Task: estimate the r²SCAN result for an O atom (bonded to 3 In and 1 Ga; to 3 In without the defect; 3.58 Å from the defect) at an O vacancy (charge 0; the missing O was bonded to 2 In and 1 Zn; nearest metals In at 1.6 Å, In at 1.7 Å, Zn at 2.2 Å, Ga at 3.2 Å and Zn at 3.3 Å) in amorphous InGaZnO4 of low density (5.24 g/cm³) (remark: not checked against measurements; a learned potential made the glass; with the core hole its sign may differ).
Answer: initial-state oxygen 1s core-electron binding energy minus its mean value in the film without defects -0.39 eV and initial-state chemical shift of the O 1s XPS binding energy from the same atom's defect-free value -0.07 eV

Q: What does r²SCAN give for an O atom (bonded to 1 In and 2 Ga; to 3 Ga without the defect; 1.90 Å from the defect) at an O vacancy (charge +2; the missing O was bonded to 2 In and 1 Ga; nearest metals In at 2.1 Å, In at 2.4 Å, Ga at 2.6 Å, Ga at 3.6 Å and In at 3.7 Å) in a-InGaO (In:Ga = 1:1) (remark: not checked against measurements; a learned potential made the glass; includes a lasting rearrangement of the glass; without the cell's charged background, about 0.2 eV higher per unit of positive charge; with the core hole its sign may differ)?
A: The initial-state oxygen 1s core-electron binding energy minus its mean value in the film without defects is -0.04 eV and the initial-state chemical shift of the O 1s XPS binding energy from the same atom's defect-free value is -0.19 eV.

Q: What does r²SCAN give for an O atom (of a hydroxyl; neighbours Zn at 2.03 Å (which has 5 O), Zn at 2.07 Å (4 O), In at 2.48 Å (6 O); H at 0.970 Å; 0.97 Å from the defect) at interstitial H (charge -1; as a hydroxyl; nearest metals Zn at 2.4 Å, Zn at 2.5 Å, Zn at 2.6 Å, In at 2.8 Å and Zn at 3.1 Å) in amorphous phase of In-Ga-Zn-O with 1:1:2 cation stoichiometry (remark: not checked against measurements; a learned potential made the glass; it may ionize in a larger cell; metals trap two of the electrons, and in HSE06 such forms are almost never as stable as charge +1; without the cell's charged background, about 0.2 eV higher per unit of positive charge; with the core hole its sign may differ)?
A: The initial-state oxygen 1s core-electron binding energy minus its mean value in the film without defects is 0.49 eV and the initial-state chemical shift of the O 1s XPS binding energy from the same atom's defect-free value is 0.68 eV.

Q: What does r²SCAN give for an O atom (bonded to 3 In and 1 Zn; 3.46 Å from the defect) at an O vacancy holding one H (charge -1; as H on metal; the missing O was bonded to 2 In, 1 Ga and 1 Zn; nearest metals Zn at 1.8 Å, In at 1.8 Å, Zn at 2.5 Å, In at 2.7 Å and In at 3.5 Å) in amorphous phase of In-Ga-Zn-O with 4:1:1 cation stoichiometry (remark: not checked against measurements; a learned potential made the glass; it may ionize in a larger cell; metals trap two of the electrons, and in HSE06 such forms are almost never as stable as charge +1; without the cell's charged background, about 0.2 eV higher per unit of positive charge; with the core hole its sign may differ)?
A: The initial-state oxygen 1s core-electron binding energy minus its mean value in the film without defects is 0.40 eV and the initial-state chemical shift of the O 1s XPS binding energy from the same atom's defect-free value is -0.20 eV.

Q: What does r²SCAN give for an O atom (bonded to 2 In and 1 Ga; 3.82 Å from the defect) at interstitial H (charge +1; as a hydroxyl; nearest metals Ga at 2.5 Å, Zn at 2.6 Å, In at 2.7 Å, In at 2.9 Å and In at 3.1 Å) in amorphous phase of In-Ga-Zn-O with 3:1:1 cation stoichiometry (remark: not checked against measurements; a learned potential made the glass; without the cell's charged background, about 0.2 eV higher per unit of positive charge; with the core hole its sign may differ)?
A: The initial-state oxygen 1s core-electron binding energy minus its mean value in the film without defects is 0.33 eV and the initial-state chemical shift of the O 1s XPS binding energy from the same atom's defect-free value is 0.04 eV.

Task: estimate the r²SCAN result for an O atom (neighbours In at 2.06 Å (which has 4 O), In at 2.06 Å (4 O), In at 2.39 Å (6 O); 3.32 Å from the defect) at interstitial H (charge -1; as H on metal; nearest metals Ga at 1.8 Å, In at 1.8 Å, In at 2.9 Å, Ga at 3.0 Å and Ga at 3.3 Å) in amorphous In-Ga oxide (In:Ga = 2:1) (remark: not checked against measurements; a learned potential made the glass; usually not the lowest form at this charge; without the cell's charged background, about 0.2 eV higher per unit of positive charge; with the core hole its sign may differ).
Answer: initial-state oxygen 1s core-electron binding energy minus its mean value in the film without defects -0.28 eV and initial-state chemical shift of the O 1s XPS binding energy from the same atom's defect-free value 0.28 eV

Task: estimate the r²SCAN result for an O atom (bonded to 2 In and 2 Zn; 3.02 Å from the defect) at an O vacancy (charge 0; the missing O was bonded to 3 In and 1 Zn; nearest metals In at 1.5 Å, Zn at 1.8 Å, In at 2.3 Å, In at 2.9 Å and Zn at 3.3 Å) in amorphous phase of In-Ga-Zn-O with 5:1:6 cation stoichiometry (remark: not checked against measurements; a learned potential made the glass; with the core hole its sign may differ).
Answer: initial-state oxygen 1s core-electron binding energy minus its mean value in the film without defects -0.14 eV and initial-state chemical shift of the O 1s XPS binding energy from the same atom's defect-free value 0.05 eV

Q: What does r²SCAN give for an O atom (bonded to 2 In and 1 Zn; 2.90 Å from the defect) at interstitial H (charge -1; as H on metal; nearest metals Zn at 1.6 Å, In at 2.1 Å, In at 3.1 Å, In at 3.6 Å and Zn at 3.6 Å) in amorphous In-Zn oxide (In:Zn = 2:1) (remark: not checked against measurements; a learned potential made the glass; usually not the lowest form at this charge; without the cell's charged background, about 0.2 eV higher per unit of positive charge; with the core hole its sign may differ)?
A: The initial-state oxygen 1s core-electron binding energy minus its mean value in the film without defects is -0.22 eV and the initial-state chemical shift of the O 1s XPS binding energy from the same atom's defect-free value is -0.12 eV.

Q: What does r²SCAN give for an O atom (bonded to 3 Ga; 2.51 Å from the defect) at an O vacancy (charge +2; the missing O was bonded to 4 Ga; nearest metals Ga at 2.1 Å, Ga at 2.2 Å, Ga at 2.3 Å, Ga at 2.4 Å and Ga at 3.3 Å) in Ga2O3 with an amorphous structure (remark: not checked against measurements; a learned potential made the glass; without the cell's charged background, about 0.2 eV higher per unit of positive charge; with the core hole its sign may differ)?
A: The initial-state oxygen 1s core-electron binding energy minus its mean value in the film without defects is 0.66 eV and the initial-state chemical shift of the O 1s XPS binding energy from the same atom's defect-free value is 0.66 eV.

Q: What does r²SCAN give for an O atom (bonded to 4 In; 3.56 Å from the defect) at interstitial H (charge +1; as a hydroxyl; nearest metals In at 2.6 Å, In at 2.7 Å, In at 2.8 Å, Ga at 2.9 Å and In at 3.5 Å) in a-InGaO (In:Ga = 3:1) (remark: not checked against measurements; a learned potential made the glass; without the cell's charged background, about 0.2 eV higher per unit of positive charge; with the core hole its sign may differ)?
A: The initial-state oxygen 1s core-electron binding energy minus its mean value in the film without defects is 0.06 eV and the initial-state chemical shift of the O 1s XPS binding energy from the same atom's defect-free value is 0.14 eV.

Q: What does r²SCAN give for an O atom (bonded to 1 In and 3 Zn; 3.13 Å from the defect) at interstitial H (charge -1; as H on metal; nearest metals Zn at 1.7 Å, Zn at 1.7 Å, In at 2.7 Å, In at 3.0 Å and Zn at 3.0 Å) in a-InZnO (In:Zn = 1:5) (remark: not checked against measurements; a learned potential made the glass; usually not the lowest form at this charge; without the cell's charged background, about 0.2 eV higher per unit of positive charge; with the core hole its sign may differ)?
A: The initial-state oxygen 1s core-electron binding energy minus its mean value in the film without defects is 0.14 eV and the initial-state chemical shift of the O 1s XPS binding energy from the same atom's defect-free value is 0.00 eV.

Q: What does r²SCAN give for an O atom (bonded to 3 Ga; 2.38 Å from the defect) (the higher in shift of 2 such) at interstitial H (charge -1; as a hydroxyl; nearest metals Ga at 2.4 Å, Zn at 2.4 Å, Ga at 2.7 Å, Ga at 2.8 Å and Ga at 2.8 Å) in a-GaZnO (Ga:Zn = 1:1) (remark: not checked against measurements; a learned potential made the glass; metals trap two of the electrons, and in HSE06 such forms are almost never as stable as charge +1; includes a lasting rearrangement of the glass; without the cell's charged background, about 0.2 eV higher per unit of positive charge; with the core hole its sign may differ)?
A: The initial-state oxygen 1s core-electron binding energy minus its mean value in the film without defects is 0.31 eV and the initial-state chemical shift of the O 1s XPS binding energy from the same atom's defect-free value is 0.19 eV.